DFT results

When cubic AuLi2Ge (F-43m) is calculated with PBE, the N(E) within ~0.4 eV of EF is 0.250 states/eV per atom. When monoclinic SnMo2TiS8 (C2/m) is calculated with LDA, the N(E) within ~0.4 eV of EF is 0.503 states/eV per atom. We ran PBE on neutral Na_Ge in tetragonal Al2Na2SiGe (P4mm) (periodic cell with 24 atoms) and found that its N(E) within ~0.4 eV of EF is 0.245 states/eV per atom. When neutral V_Ti in orthorhombic NbTiSi4 (F222) (periodic cell with 36 atoms) is calculated with PBEsol, the N(E) within ~0.4 eV of EF is 0.314 states/eV per atom. We ran optB88-vdW on a neutral Si interstitial in Pt2GeSi (Pm) (32-atom cell) and found that its N(E) within ~0.4 eV of EF is 0.319 states/eV per atom. We ran PBE on monoclinic SnAl4Cu4Pd (Cm) and found that its N(E) within ~0.4 eV of EF is 0.221 states/eV per atom. When neutral W_i in K2PtCl6-type WRb2Cl6 (periodic cell with 36 atoms) is calculated with r²SCAN (remark: doubtful: the average over energy may be far from the value at the Fermi level itself, and can even change the other way), the N(E) within ~0.4 eV of EF is 0.704 states/eV per atom. When P substituting for O (next to 4 Mg and 2 Zn) in Mg6CrZnO8 (P4/mmm) (1 in 16) is calculated with PBE, the N(E) within ~0.4 eV of EF is 0.038 states/eV per atom, the DOS spin polarization near EF is 97.72 %, the total spin moment per cell is 7 μB and the maximum local spin moment is 3.252 μB. When trigonal CuCo2 (P-3m1) is calculated with LDA, the N(E) within ~0.4 eV of EF is 0.950 states/eV per atom, the DOS spin polarization near EF is -48.04 % and the maximum local spin moment is 1.504 μB. When Sb_Si (next to 4 Si) in tetragonal Si3C (P-4m2) (dopant: Sb, 16.7%) is calculated with revTPSS, the N(E) within ~0.4 eV of EF is 0.233 states/eV per atom. We ran r²SCAN on tetragonal Hf5CP4 (I4/m) and found that its N(E) within ~0.4 eV of EF is 0.324 states/eV per atom. We ran r²SCAN on N_O (site 4 of 5) in monoclinic WHfO5 (Pm) (dopant: N, 10%) (remark: doubtful) and found that its N(E) within ~0.4 eV of EF is 0.197 states/eV per atom. We ran PBE on trigonal V2Nb3Ta3N8 (P3m1) and found that its N(E) within ~0.4 eV of EF is 0.130 states/eV per atom. When Te_Se (next to 3 W) in trigonal WTaS3Se (P3m1) (1 in every 6 substituted) is calculated with rev-vdW-DF2, the N(E) within ~0.4 eV of EF is 0.352 states/eV per atom. When neutral Zr_Hf in rhombohedral ZrHfC2 (R-3m) (in-plane biaxial strain of +1%, (0001) orientation (pseudocubic {111}), 32-atom simulation cell) is calculated with r²SCAN, the N(E) within ~0.4 eV of EF is 0.135 states/eV per atom. We ran LDA on a neutral Zn vacancy in PdZn (R-3m) (32-atom cell) and found that its N(E) within ~0.4 eV of EF is 0.392 states/eV per atom. When orthorhombic S (Pbam) is calculated with r²SCAN+D3(BJ), the N(E) within ~0.4 eV of EF is 0.414 states/eV per atom. We ran vdW-DF-C09 on Zn_Al (next to 8 Al and 4 Nb) in tetragonal Al6NbTi (P4/mmm) (1 in every 24 substituted) and found that its N(E) within ~0.4 eV of EF is 0.360 states/eV per atom. We ran PBEsol on neutral P_As in monoclinic NbAsP (C2/m) (periodic cell with 36 atoms) and found that its N(E) within ~0.4 eV of EF is 0.171 states/eV per atom. When Sc_Sr (site 1 of 2) in tetragonal Ti2NbSr3O9 (P4/mmm) (1 in every 6 substituted) is calculated with PBEsol (remark: doubtful: the average over energy may be far from the value at the Fermi level itself, and can even change the other way), the N(E) within ~0.4 eV of EF is 0.275 states/eV per atom. When Ta substituting for Nb in δ′-NbN (P63/mmc) (25% Ta) is calculated with LAK, the N(E) within ~0.4 eV of EF is 0.164 states/eV per atom. We ran LDA on Cl_S in trigonal WTaSSe3 (P3m1) (1 in every 4 substituted) and found that its N(E) within ~0.4 eV of EF is 0.275 states/eV per atom. We ran r²SCAN on a neutral N vacancy in ZrN (P63/mmc) (36-atom cell) and found that its N(E) within ~0.4 eV of EF is 0.282 states/eV per atom. We ran r²SCAN on neutral Th_i in AlB2-type Al2Th (periodic cell with 36 atoms) and found that its N(E) within ~0.4 eV of EF is 0.556 states/eV per atom. We ran PBE on neutral V_Ru in trigonal WRuN2 (P3m1) (periodic cell with 36 atoms) and found that its N(E) within ~0.4 eV of EF is 0.553 states/eV per atom. When neutral V_Sn in trigonal GeSiCSn (P3m1) (periodic cell with 36 atoms) is calculated with LDA, the N(E) within ~0.4 eV of EF is 0.197 states/eV per atom. We ran MS2 on a neutral O vacancy (6-fold site) in Sr2RuNbO6 (I4/m) (30-atom cell) and found that its N(E) within ~0.4 eV of EF is 0.259 states/eV per atom, its DOS spin polarization near EF is -72.10 %, its total spin moment per cell is 2.998 μB and its maximum local spin moment is 1.006 μB. We ran PBEsol on tetragonal Ni2Fe3Mn (P4/mmm) (remark: doubtful) and found that its N(E) within ~0.4 eV of EF is 1.051 states/eV per atom, its DOS spin polarization near EF is -8.57 % and its maximum local spin moment is 2.462 μB. When B2 CoAl (Pm-3m) is calculated with RPBE (remark: doubtful), the N(E) within ~0.4 eV of EF is 0.464 states/eV per atom. We ran rev-vdW-DF2 on neutral V_Au in C1b SnMnAu (periodic cell with 24 atoms) and found that its N(E) within ~0.4 eV of EF is 0.387 states/eV per atom, its DOS spin polarization near EF is 8.62 % and its maximum local spin moment is 3.930 μB. When neutral Sn_Se (next to 3 Sn) in trigonal SnGeSe4 (P-3m1) (periodic cell with 24 atoms) is calculated with vdW-DF-C09, the N(E) within ~0.4 eV of EF is 0.362 states/eV per atom. We ran PBE+D3(BJ) on trigonal AlGa2N2P (P3m1) and found that its N(E) within ~0.4 eV of EF is 0.065 states/eV per atom.